r2SCAN+U predicts that Na2CdNiCl6 (R3) has an ab-plane effective electron mass of 4.2 m0 and a m_e*[001] of 43 m0.
r2SCAN+U gives Sr2MnReO6 (P21/c) an absolute value of the spin moment μ_S at the Mn site (SOC included) of 4.13 μB, an absolute value of the spin moment μ_S at the Re site (SOC included) of 0.35 μB and a total spin moment (SOC included) of 4.03 μB per formula unit.